Calculated properties

NaHS (No. 87), (001) biaxial strain, ε = -1.2% by PBEsol → strain energy per atom 0.847 meV per atom, mean biaxial stress (tension positive) -0.709 GPa
TeO3 (R-3c), -0.8% uniaxial strain along [0001] by PET-OMat-S (machine-learned potential) → strain energy per atom 0.459 meV per atom, longitudinal stress in uniaxial tension (+) or compression (−) -1.518 GPa
Ta5Fe (P4/mmm), +2.4% biaxial strain in the (100) plane, other dimensions held by PET-OMat-S (machine-learned potential) → strain energy per atom 24.34 meV per atom, mean biaxial stress (tension positive) 9.221 GPa
wurtzite CdO, +4.5% biaxial strain parallel to (10-10), zero out-of-plane strain by r2SCAN → strain energy per atom 40.45 meV per atom, mean biaxial stress (tension positive) 8.166 GPa
MgSiO3 (C2/m), +2.4% biaxial strain in the (001) plane, other dimensions held by optB88-vdW → strain energy per atom 11.19 meV per atom, mean biaxial stress (tension positive) 6.940 GPa
Ge3Se4O2 (P1), -2.4% biaxial strain in the (010) plane by r2SCAN → strain energy per atom 5.881 meV per atom, mean biaxial stress (tension positive) -1.699 GPa
Mg3NSb (Pm-3m), -0.8% biaxial strain in the (001) plane by vdW-DF-cx → strain energy per atom 1.294 meV per atom, mean biaxial stress (tension positive) -1.480 GPa
LaPtI (No. 164), (0001) biaxial strain, ε = +1.5% by rev-vdW-DF2 → strain energy per atom 3.138 meV per atom, mean biaxial stress (tension positive) 1.100 GPa
Ba2LuPO6 (No. 225), (001) biaxial strain, ε = +1.6% by r2SCAN+rVV10+SOC → strain energy per atom 6.278 meV per atom, mean biaxial stress (tension positive) 4.889 GPa
wurtzite GaN (P63mc), +3% biaxial strain in the (11-20) plane, other dimensions held by GFN1-xTB (tight binding) → strain energy per atom 15.94 meV per atom, mean biaxial stress (tension positive) 6.111 GPa
CdZn3S3Te (No. 156), +1.5% strain applied along the [1-100] axis by Stillinger-Weber (force field) → strain energy per atom 1.915 meV per atom, longitudinal stress in uniaxial tension (+) or compression (−) 1.757 GPa
21R-SiC, +3.6% axial strain along [1-100] at fixed cross-section by r2SCAN → strain energy per atom 20.73 meV per atom, longitudinal stress in uniaxial tension (+) or compression (−) 17.39 GPa
4H-Ge, +3.6% biaxial strain parallel to (11-20), zero out-of-plane strain by SCAN → strain energy per atom 29.68 meV per atom, mean biaxial stress (tension positive) 5.466 GPa
KNbO3 (Amm2), +1.6% biaxial strain in the (010) plane by optB88-vdW → strain energy per atom 6.375 meV per atom, mean biaxial stress (tension positive) 4.663 GPa
Cd3ZnO4 (P-43m), -0.5% biaxial strain in the (110) plane by r2SCAN → strain energy per atom 0.291 meV per atom, mean biaxial stress (tension positive) -0.616 GPa
ScTaO4 (No. 119), -2.25% strain applied along the [001] axis by PBEsol → strain energy per atom 2.953 meV per atom, longitudinal stress in uniaxial tension (+) or compression (−) -2.980 GPa
Mg4SeTe3 (No. 121), (001) biaxial strain, ε = -0.8% by r2SCAN → strain energy per atom 0.519 meV per atom, mean biaxial stress (tension positive) -0.330 GPa
InAl2P2As (I-4m2), -1.2% uniaxial strain along [110] by PET-OMAD-S (machine-learned potential) → strain energy per atom 0.602 meV per atom, longitudinal stress in uniaxial tension (+) or compression (−) -0.699 GPa
Sn3TeSe8 (No. 166), shear strain of +0.75% between the [11-20] and [0001] directions by HSE06+D3(BJ) → strain energy per atom 0.056 meV per atom, shearing stress 0.096 GPa
γ′-Ni3Al (Pm-3m), -1% uniaxial strain along [001] by PET-OMat-S (machine-learned potential) → strain energy per atom 0.437 meV per atom, longitudinal stress in uniaxial tension (+) or compression (−) -1.213 GPa
InAl2N3 (No. 44), +1% biaxial strain parallel to (010), zero out-of-plane strain by GAM → strain energy per atom 2.613 meV per atom, mean biaxial stress (tension positive) 3.666 GPa
InGaZnO4 (No. 160), (0001) biaxial strain, ε = -2% by PET-OMat-S (machine-learned potential) → strain energy per atom 8.021 meV per atom, mean biaxial stress (tension positive) -5.439 GPa
Ga2S3 (No. 44), (001) biaxial strain, ε = -0.5% by PBEsol → strain energy per atom 0.358 meV per atom, mean biaxial stress (tension positive) -0.402 GPa
Ga2AlN3 (No. 119), +0.8% strain applied along the [110] axis by PET-OMAD-S (machine-learned potential) → strain energy per atom 0.401 meV per atom, longitudinal stress in uniaxial tension (+) or compression (−) 1.421 GPa